Simulation summary

trigonal InGaAlN₃ [P3m1] (+1.5% biaxial strain in the (0001) plane) was studied in GW (G₀W₀@PBE), where its calculated band gap equals 1.69 eV.

Within HSE06@PBE, orthorhombic tridymite (silica) [C222₁] (+1% uniaxial strain along [010]) is found to have a calculated band gap of 7.33 eV. In the lab, unstrained SiO2 (quartz, P3121) shows a band gap of 9.0 eV (approximate).

Within DFT (PBEsol), L11 CoPt [R3̄m] (-1.5% uniaxial strain along [0001]) is found to have a calculated band gap of 0.00 eV. When unstrained CoPt (phase not stated) is measured, the band gap is 0 eV (metallic, no gap).

Mg2CdZnO4 [P4/mmm] was studied in HSE06@PBE, where its calculated band gap equals 1.72 eV.

Within GW (G₀W₀@PBEsol), hexagonal sodium fluoride (NaF) [P6₃/mmc] is found to have a calculated band gap of 9.92 eV. Experimentally, NaF (Fm-3m) has a band gap of 11.5 eV (approximate).

Within DFT (PBE), orthorhombic PbSnSSe [Pmm2] (-0.75% biaxial strain in the (001) plane) is found to have a calculated band gap of 0.00 eV.

rhombohedral Sn₃SiO₈ [R3̄] (+3% uniaxial strain along [11-20]) was studied in r2SCAN meta-GGA, where its calculated band gap equals 1.83 eV.

Within B3LYP, orthorhombic BaCaTi₂O₆ [Amm2] (on the lattice of BaSrTi2O6) is found to have a calculated band gap of 3.76 eV.